DFT (PBEsol) run on tetragonal SnPbTi2O6 in I4mm, tetragonal finished: εs = 48.6
r2SCAN+D3(BJ) run on rhombohedral Sr3ZnPtO6 in R-3c, rhombohedral, gallium substituting for zinc, 1 out of 4 finished: total spin moment ms of the cell = 1 μB, largest local spin magnetic moment μ_spin = 0.279 μB
r2SCAN+rVV10 run on cubic Ag3Sn in Pm-3m, cubic, gold substituting for silver, 1 out of 24 (remark: doubtful) finished: density of electronic states g(E) within roughly 0.4 eV on either side of the Fermi level = 0.273 states/eV per atom
DFT (PBEsol) run on W2Cr in I4/mmm, (100) surface, 7.6 Å film finished: density of electronic states g(E) within roughly 0.2 eV on either side of the Fermi level = 0.947 states/eV per atom, spin polarization near EF = 4.61 %, largest local spin magnetic moment μ_spin = 1.975 μB
PET-OMAD-S (machine-learned potential) run on Cd2HgZnTe4 in Pmm2, neutral Cd-on-Zn antisite, 32-atom cell, from the pure elements finished: defect formation enthalpy ΔHf = 0.02 eV
DFT (PBEsol) run on rhombohedral Co3Zn in R-3m, rhombohedral, (11-20) surface, t_film = 7.5 Å finished: average nearest-neighbor distance = 2.368 Å, slab thickness between the outermost nuclei = 6.656 Å, shortest interatomic distance = 2.316 Å
DFT (LDA) run on hexagonal KCuS in P63/mmc, hexagonal, silver substituting for potassium, 1 out of 8 (remark: doubtful: it includes the strain energy of another functional's geometry) finished: substitution energy = 2.77 eV
DFT (r2SCAN) run on tetragonal HfSb2 in I4/mcm, tetragonal, zirconium substituting for hafnium, 1 out of 8 finished: substitution energy = -0.46 eV
DFT (LDA) run on RuCuAl3 in I4mm, (110) surface, 4.4 Å film (remark: doubtful) finished: density of electronic states g(E) within roughly 0.2 eV on either side of the Fermi level = 0.502 states/eV per atom
DFT (LDA) run on AgBi2O3F in P21/m, Pb substituting for Ag, 1 in 4 (remark: doubtful: it includes the strain energy of another functional's geometry) finished: substitution energy = -0.16 eV
DFT (r2SCAN) run on orthorhombic K2TlBr3 in Immm, orthorhombic, (010) surface, t_film = 6.5 Å finished: ionisation energy = 5.83 eV
PBEsol+D3(BJ)+SOC run on tetragonal Ti2Ga5 in P4/mbm, tetragonal, (100) surface, t_film = 4.5 Å finished: WF = 3.90 eV
optB88-vdW run on SrPO3F in P21/c (remark: doubtful: it includes the strain energy of another functional's geometry) finished: E_f = -3.00 eV per atom
PET-OMAD-S (machine-learned potential) run on monoclinic ordered Cu2GeSe0.5S0.5Te2 in Cm, monoclinic finished: bulk elastic modulus = 60 GPa
DFT (PBEsol) run on tetragonal LaRuFeP2 in I-4m2, tetragonal, lutetium substituting for lanthanum, 1 out of 5 finished: density of electronic states g(E) within roughly 0.4 eV on either side of the Fermi level = 0.540 states/eV per atom
DFT (r2SCAN) run on Pb2FeTaO6 in Amm2, neutral O vacancy (next to 1 Fe and 1 Ta), 30-atom cell, from the pure elements (remark: not the ground state; doubtful: the run may have ended in a false, metastable or unconverged electronic or spin state) finished: defect formation enthalpy ΔHf = 4.43 eV